crystal & symmetry & system & method & remark & result \\
\hline
Sc$_5$ZrP$_6$ & No. 12 & - & r2SCAN meta-GGA & doubtful & mean density of states in a window of roughly ±0.4 eV centred on E$_F$ 0.197 states/eV per atom \\
Co$_3$NiCu$_4$ & No. 38 & neutral v$_{\mathrm{Cu}}$ defect (next to 4 Co, 6 Cu and 2 Ni), calculated in a cell of 32 atoms & r2SCAN meta-GGA & - & mean density of states in a window of roughly ±0.4 eV centred on E$_F$ 0.720 states/eV per atom; spin polarisation near the Fermi level -61.77 %; total magnetic moment per cell 25.2 Bohr magnetons; maximum local spin moment 2.006 Bohr magnetons \\
InTe (indium monotelluride) & No. 225 & Bi$_{\mathrm{In}}$ defect, site fraction 1/16 & HSE06 hybrid DFT & - & mean density of states in a window of roughly ±0.4 eV centred on E$_F$ 0.405 states/eV per atom \\
Ti2Se3 & R-3 & Sn substituting for Ti (site 3 of 3), 25% Sn & HSE06 hybrid DFT & doubtful: the average over energy may be far from the value at the Fermi level itself, and can even change the other way & mean density of states in a window of roughly ±0.4 eV centred on E$_F$ 0.249 states/eV per atom \\
La2Ni3CuAs4 & P-4m2 & Pt substituting for Cu, 1 in 4 & optB88-vdW & - & mean density of states in a window of roughly ±0.4 eV centred on E$_F$ 0.399 states/eV per atom \\
Nb5Si3 & P63/mcm & Mn substituting for Nb (8-fold site), 1 in 20 & HSE06 hybrid DFT & - & mean density of states in a window of roughly ±0.4 eV centred on E$_F$ 0.511 states/eV per atom; spin polarisation near the Fermi level 0.98 %; total magnetic moment per cell 2.294 Bohr magnetons; maximum local spin moment 3.751 Bohr magnetons \\
MoN & P31c & - & OFR2 & - & mean density of states in a window of roughly ±0.4 eV centred on E$_F$ 0.385 states/eV per atom \\
Cu$_5$Al$_{11}$ & No. 99 & - & DFT (PBEsol) & - & mean density of states in a window of roughly ±0.4 eV centred on E$_F$ 0.336 states/eV per atom \\
ScZn$_2$Ge & No. 123 & neutral H$_{\mathrm{i}}$ defect, calculated in a cell of 32 atoms & optPBE-vdW & - & mean density of states in a window of roughly ±0.4 eV centred on E$_F$ 0.309 states/eV per atom \\
FeCo7 & Fm-3m & Mn substituting for Fe, 1 in 4 & DFT (PBEsol) & - & mean density of states in a window of roughly ±0.4 eV centred on E$_F$ 1.215 states/eV per atom; spin polarisation near the Fermi level -38.06 %; maximum local spin moment 2.511 Bohr magnetons \\
HfSi$_2$ (hafnium disilicide) & No. 15 & Nb$_{\mathrm{Hf}}$ defect, site fraction 1/10 & r2SCAN meta-GGA & - & mean density of states in a window of roughly ±0.4 eV centred on E$_F$ 0.273 states/eV per atom \\
Mo3MnGa2C2 & P3m1 & - & r2SCAN meta-GGA & - & mean density of states in a window of roughly ±0.4 eV centred on E$_F$ 0.521 states/eV per atom; spin polarisation near the Fermi level -6.19 %; maximum local spin moment 2.609 Bohr magnetons \\
Ag$_3$Cd$_2$BiO$_6$ & No. 12 & As$_{\mathrm{O}}$ defect (site 2 of 2), site fraction 1/18 & HSE06 hybrid DFT & doubtful: the average over energy may be far from the value at the Fermi level itself, and can even change the other way & mean density of states in a window of roughly ±0.4 eV centred on E$_F$ 0.110 states/eV per atom \\
Ce$_4$TeSe$_3$F$_4$ & No. 107 & - & DFT (PBEsol) & - & mean density of states in a window of roughly ±0.4 eV centred on E$_F$ 2.338 states/eV per atom; spin polarisation near the Fermi level 87.42 %; maximum local spin moment 0.942 Bohr magnetons; ΔE$_{mix}$ vs. P4/nmm CeTeF and P4/nmm CeSeF 21.99 meV per atom \\
LaIr$_2$Ge$_2$ & No. 129 & - & r2SCAN meta-GGA & - & mean density of states in a window of roughly ±0.4 eV centred on E$_F$ 0.489 states/eV per atom \\
LaScAl2 & Fm-3m & neutral Sc-on-Al antisite, 32-atom cell & r2SCAN meta-GGA & - & mean density of states in a window of roughly ±0.4 eV centred on E$_F$ 0.559 states/eV per atom \\